1. caesium silver indium chloride double perovskite in #225, (001)-plane biaxial strain: +1.5%: GGA-PBEsol (remark: doubtful) hole effective mass mh* harmonically averaged over directions 0.686 m0
2. tetragonal titanium orthosilicate (TiSiO4) in #113: GGA-PBE hole effective mass mh* harmonically averaged over directions 1.936 m0
3. tetragonal Pb3ZrHf2O9 in #123: r²SCAN (remark: doubtful) hole effective mass mh* harmonically averaged over directions 1.673 m0
4. CsRbCd2F6 in Fm-3m, +1% uniaxial strain along [111]: PW91 (remark: doubtful) hole effective mass mh* harmonically averaged over directions 1.019 m0
5. rhombohedral gallium monophosphide (GaP) in #166: GGA-PBE hole effective mass mh* harmonically averaged over directions 0.205 m0 [observed: GaP (F-43m): hole mass = 0.5 m_e (298 K)]
6. tetragonal scandium orthotantalate (ScTaO4) in #115: r²SCAN hole effective mass mh* harmonically averaged over directions 1.269 m0
7. CoGa2O4 in Fd-3m, +2% uniaxial strain along [110]: TASK (remark: doubtful: the result may have an error that comes from the set-up or the analysis) hole effective mass mh* harmonically averaged over directions 3.835 m0
8. monoclinic Sn2GeSi7 in #8, (010)-plane biaxial strain: +1%: GLLB-SC hole effective mass mh* harmonically averaged over directions 0.173 m0
9. orthorhombic AlB7N8 in #42, under 2 GPa: PBE+D3(BJ) hole effective mass mh* harmonically averaged over directions 1.295 m0
10. rhombohedral YLuAl2O6 in #146: GGA-PBEsol (remark: doubtful) hole effective mass mh* harmonically averaged over directions 1.739 m0
11. orthorhombic Mg3Cd2O5 in #71, (001)-plane biaxial strain: +3%: LDA hole effective mass mh* harmonically averaged over directions 1.657 m0, E_strain 16.45 meV per atom, average in-plane stress (tensile positive) 7.949 GPa
12. rhombohedral Pb3Zn2S3Se2 in #160, fixed Cd3Zn2S3Se2 cell: GGA-PBEsol (remark: doubtful: a control may not isolate what it is meant to, or may not be quite as described) hole effective mass mh* harmonically averaged over directions 0.779 m0